Within r2SCAN+rVV10, bis(ethylbenzene)molybdenum adsorbed on a full inhibitor layer of ethanol (bound by EtOH + OH* → C2H5O* + H2O; 5.4 per nm²) on amorphous Al2O3 with 7.2 OH/nm² (1.11 nm² surface unit cell) (remark: not checked against measurements; crowded by its periodic images; one patch of a glass that a learned potential made; the slab has a lower form) is found to have an energy of molecular adsorption, with negative values meaning bound of -0.72 eV.

Within HSE06-D3(BJ)//r2SCAN+rVV10, (1,3-cyclohexadiene)(p-cymene)ruthenium adsorbed on a full inhibitor layer of bis(dimethylamino)dimethylsilane (bound by SiMe2(NMe2)2 + H* → SiC4H12N* + C2H7N; 0.7 per nm²) on SiOCH model surface of methylated a-SiO2 (2.8 Si-CH3/nm², 1.4 OH/nm²) (1.45 nm² surface unit cell) (remark: not checked against measurements; one patch of a glass that a learned potential made; the slab may have a lower form) is found to have an energy of molecular adsorption, with negative values meaning bound of -0.94 eV.

Within rev-vdW-DF2//r2SCAN+rVV10, tricarbonyl(trimethylenemethane)ruthenium adsorbed on a full inhibitor layer of acetic acid (bound by AcOH → C2H3O2* + ½ H2; 7.6 per nm²) on bare ruthenium(0001) (1.57 nm² surface unit cell) (remark: not checked against measurements) is found to have an energy of molecular adsorption, with negative values meaning bound of -0.30 eV.

(2,4-dimethylpentadienyl)(ethylcyclopentadienyl)ruthenium adsorbed on a full inhibitor layer of butanethiol (bound by BuSH → C4H9S* + ½ H2; 5.6 per nm²) on bare (100) face of TiN (1.78 nm² surface unit cell) was studied in r2SCAN+rVV10 (remark: not checked against measurements; the reference layer relaxed to a lower form), where its energy of molecular adsorption, with negative values meaning bound equals -0.46 eV.